First-principles data

* LaZn$_2$Ga$_2$ in P4/nmm: r2SCAN meta-GGA Ga 4s orbital occupancy per atom 1.3, DOS-weighted average of E − E$_F$ over occupied Ga 4s states -6.43 eV, Ga 4p orbital occupancy per atom 2.7, DOS-weighted average of E − E$_F$ over occupied Ga 4p states -2.64 eV
* LaAuO3 in P21/m: r2SCAN meta-GGA La 5d orbital occupancy per atom 1.1, band center ε_5d − E$_{VBM}$ of occupied La states -2.90 eV, La 4f orbital occupancy per atom 0.2, band center ε_4f − E$_{VBM}$ of occupied La states -1.86 eV, Au 5d orbital occupancy per atom 8.8, band center ε_5d − E$_{VBM}$ of occupied Au states -4.02 eV
* TiMo$_2$Cr in F-43m: r2SCAN meta-GGA Ti 3d orbital occupancy per atom 2.8, DOS-weighted average of E − E$_F$ over occupied Ti 3d states -1.69 eV, Mo 4d orbital occupancy per atom 5.3, DOS-weighted average of E − E$_F$ over occupied Mo 4d states -2.30 eV, Cr 3d orbital occupancy per atom 5.1, DOS-weighted average of E − E$_F$ over occupied Cr 3d states -1.74 eV
* WRu$_3$Ga$_2$ in P4/mmm: r2SCAN meta-GGA Ga 4p orbital occupancy per atom 2.1, DOS-weighted average of E − E$_F$ over occupied Ga 4p states -4.24 eV
* Ag3RuI2Cl6 in C2/m: r²SCAN+rVV10 Cl 3p orbital occupancy per atom 5.4, DOS-weighted average of E − E$_F$ over occupied Cl 3p states -3.32 eV
* TiRuCl$_6$ in P31m: r²SCAN+U+rVV10 Ti 3d orbital occupancy per atom 2.4, Ru 4d orbital occupancy per atom 6.8, band center ε_4d − E$_{VBM}$ of occupied Ru states -1.91 eV, Cl 3p orbital occupancy per atom 5.3, band center ε_3p − E$_{VBM}$ of occupied Cl states -3.67 eV
* C$_{28}$H$_{20}$CoN$_8$O$_{12}$ in C2: r²SCAN+rVV10 N 2p orbital occupancy per atom 2.6, band center ε_2p − E$_{VBM}$ of occupied N states -7.28 eV, H 1s orbital occupancy per atom 0.7, band center ε_1s − E$_{VBM}$ of occupied H states -7.16 eV
* KUO$_3$ in Pm-3m: r²SCAN+U K 3p orbital occupancy per atom 6.0, band center ε_3p − E$_{VBM}$ of occupied K states -12.84 eV, U 6d orbital occupancy per atom 1.6, band center ε_6d − E$_{VBM}$ of occupied U states -3.74 eV, U 5f orbital occupancy per atom 2.5, band center ε_5f − E$_{VBM}$ of occupied U states -1.51 eV
* Ca3Pt9GeB2 in P-3m1: r2SCAN meta-GGA B 2p orbital occupancy per atom 2.7, DOS-weighted average of E − E$_F$ over occupied B 2p states -5.18 eV
* Sc$_3$CoAl in C2/m: r2SCAN meta-GGA Sc 3d orbital occupancy per atom 1.9, DOS-weighted average of E − E$_F$ over occupied Sc 3d states -1.35 eV, Co 3d orbital occupancy per atom 8.0, DOS-weighted average of E − E$_F$ over occupied Co 3d states -1.62 eV, Al 3p orbital occupancy per atom 2.6, DOS-weighted average of E − E$_F$ over occupied Al 3p states -2.41 eV
* Ba4SrAu5 in P4/mmm: r2SCAN meta-GGA Ba 5p orbital occupancy per atom 6.0, DOS-weighted average of E − E$_F$ over occupied Ba 5p states -14.33 eV, Au 5d orbital occupancy per atom 9.9, DOS-weighted average of E − E$_F$ over occupied Au 5d states -4.58 eV
* LaNiCu in Pmma: r2SCAN meta-GGA Cu 3d orbital occupancy per atom 9.7, DOS-weighted average of E − E$_F$ over occupied Cu 3d states -3.17 eV
* Pr$_3$AlN in Pm-3m: r²SCAN+rVV10 Pr 5d orbital occupancy per atom 1.9, DOS-weighted average of E − E$_F$ over occupied Pr 5d states -1.80 eV, Al 3p orbital occupancy per atom 2.4, DOS-weighted average of E − E$_F$ over occupied Al 3p states -1.22 eV, N 2p orbital occupancy per atom 4.0, DOS-weighted average of E − E$_F$ over occupied N 2p states -3.04 eV
* Ni$_2$PtCu in Cmmm: r2SCAN meta-GGA Ni 3d orbital occupancy per atom 8.8, DOS-weighted average of E − E$_F$ over occupied Ni 3d states -1.80 eV, Pt 5d orbital occupancy per atom 9.0, DOS-weighted average of E − E$_F$ over occupied Pt 5d states -3.98 eV, Cu 3d orbital occupancy per atom 9.8, DOS-weighted average of E − E$_F$ over occupied Cu 3d states -2.65 eV
* LaY2As3 in Immm: r²SCAN+rVV10 La 5d orbital occupancy per atom 2.0, La 4f orbital occupancy per atom 0.2, DOS-weighted average of E − E$_F$ over occupied La 4f states -1.44 eV, Y 4d orbital occupancy per atom 1.9, As 4s orbital occupancy per atom 1.5, DOS-weighted average of E − E$_F$ over occupied As 4s states -10.03 eV
* NH$_4$OCN in P4/nmm: r²SCAN+rVV10 N 2p orbital occupancy per atom 4.1, band center ε_2p − E$_{VBM}$ of occupied N states -4.54 eV
* BaYAuTe$_3$ in C2/m: r²SCAN+rVV10 Ba 5p orbital occupancy per atom 6.0, band center ε_5p − E$_{VBM}$ of occupied Ba states -13.44 eV, Y 4d orbital occupancy per atom 1.9, Au 5d orbital occupancy per atom 9.8, band center ε_5d − E$_{VBM}$ of occupied Au states -3.95 eV, Te 5s orbital occupancy per atom 1.8
* La$_8$Ir$_3$ in R-3: r2SCAN meta-GGA La 5d orbital occupancy per atom 2.1, DOS-weighted average of E − E$_F$ over occupied La 5d states -1.76 eV, La 4f orbital occupancy per atom 0.2, DOS-weighted average of E − E$_F$ over occupied La 4f states -1.99 eV, Ir 5d orbital occupancy per atom 7.9, DOS-weighted average of E − E$_F$ over occupied Ir 5d states -2.86 eV
* Tl$_2$PdICl$_3$ in Amm2: r²SCAN+rVV10 Tl 6s orbital occupancy per atom 2.0, band center ε_6s − E$_{VBM}$ of occupied Tl states -3.78 eV, Tl 6p orbital occupancy per atom 0.8, Pd 4d orbital occupancy per atom 8.9, band center ε_4d − E$_{VBM}$ of occupied Pd states -2.10 eV, I 5p orbital occupancy per atom 5.1
* monoclinic Mn2 Se6 Tl3 U1 in C2/m: r²SCAN+rVV10 Tl 6s orbital occupancy per atom 1.9, band center ε_6s − E$_{VBM}$ of occupied Tl states -4.91 eV, Tl 6p orbital occupancy per atom 1.0, Mn 3d orbital occupancy per atom 5.3, band center ε_3d − E$_{VBM}$ of occupied Mn states -3.17 eV, U 6d orbital occupancy per atom 2.6
* phe-BeP$_2$N$_4$: r2SCAN meta-GGA P 3p orbital occupancy per atom 1.4, band center ε_3p − E$_{VBM}$ of occupied P states -7.23 eV, N 2p orbital occupancy per atom 4.3, band center ε_2p − E$_{VBM}$ of occupied N states -4.26 eV
* KTlSiTe$_2$Se in C2/m: r²SCAN+rVV10 K 3p orbital occupancy per atom 6.0, band center ε_3p − E$_{VBM}$ of occupied K states -13.86 eV, Tl 6s orbital occupancy per atom 1.9, band center ε_6s − E$_{VBM}$ of occupied Tl states -4.60 eV, Tl 6p orbital occupancy per atom 1.1, Si 3p orbital occupancy per atom 2.4
* monoclinic Cl6 Mn1 Rb1 Ti1 in C2/c: r²SCAN+U+rVV10 Rb 4p orbital occupancy per atom 6.0, band center ε_4p − E$_{VBM}$ of occupied Rb states -10.02 eV, Mn 3d orbital occupancy per atom 5.2, band center ε_3d − E$_{VBM}$ of occupied Mn states -3.42 eV, Ti 3d orbital occupancy per atom 2.4, band center ε_3d − E$_{VBM}$ of occupied Ti states -2.56 eV
* ScIr$_5$P in P4/mmm: r2SCAN meta-GGA Sc 3d orbital occupancy per atom 2.0, DOS-weighted average of E − E$_F$ over occupied Sc 3d states -2.51 eV, Ir 5d orbital occupancy per atom 7.9, DOS-weighted average of E − E$_F$ over occupied Ir 5d states -2.94 eV, P 3p orbital occupancy per atom 3.5, DOS-weighted average of E − E$_F$ over occupied P 3p states -6.14 eV